Computed values

## CuPt-ordered GaInAs$_2$(11-20) surface, 10.6 Å film
GGA-PBE results
surface energy γ: 0.5 J m⁻²

## TaScGe$_4$(110) surface [F222], 6.6 Å film
GGA-PBEsol results
surface energy γ: 1.6 J m⁻²

## GeSiCSn(11-20) surface [P3m1], 5.6 Å film
GGA-PBEsol results
surface energy γ: 1.1 J m⁻²

## PtIrGe$_2$(010) surface [Pmc2$_1$], 12.6 Å film
PET-MAD-S 1.6 (machine-learned potential) results
surface energy γ: 1.8 J m⁻²